First-principles data

wurtzite GaN (P63mc), Cd on Ga's site next to Si on Ga's site, charge +1, spin 1/2, about C1 symmetry, nucleus: Ga with 4 N at 1.93 to 1.95 Å, 1.95 Å from the atom with the most spin, the lower in isotropic coupling's size of 2 such
functional: PBEsol on HSE06 geometries
remark: the isotropic part lacks core polarization
⁶⁹Ga isotropic hyperfine coupling: -45.2 MHz
dipolar hyperfine coupling T(⁶⁹Ga) (A∥ = A_iso + 2T): 1.99 MHz